When fluorite-type PtAl2 (Fm-3m) (+1.2% uniaxial strain along [111]) is calculated with SevenNet-l3i5 (machine-learned potential), the lowest optical phonon frequency at Γ (imaginary shown as negative) is 192.1 cm-1. We ran rVV10 on In4SeS3 (#8) (under biaxial strain of -1% in the (100) plane) and found that its lowest optical phonon frequency at Γ (imaginary shown as negative) is 42.75 cm-1. When Ge2S3Se (#164) is calculated with r²SCAN+D3(BJ), the lowest optical phonon frequency at Γ (imaginary shown as negative) is 99.43 cm-1. When NbNi (P4/mmm) (on the lattice of VNi) is calculated with HISS, the lowest optical phonon frequency at Γ (imaginary shown as negative) is 246.5 cm-1. We ran PET-OMat-S (machine-learned potential) on K2LiI2Br (Immm) and found that its lowest optical phonon frequency at Γ (imaginary shown as negative) is -129.3 cm-1. We ran GGA-PBEsol on ReK2RbO4 (#82) (under biaxial strain of +0.8% in the (001) plane) and found that its lowest optical phonon frequency at Γ (imaginary shown as negative) is 77.42 cm-1. We ran PBEsol+D3(BJ) on F (fluorine) (#64) (at 2 gigapascals) and found that its lowest optical phonon frequency at Γ (imaginary shown as negative) is 91.41 cm-1. When In2ZnLa3 (#123) is calculated with HSE, the lowest optical phonon frequency at Γ (imaginary shown as negative) is 60.69 cm-1.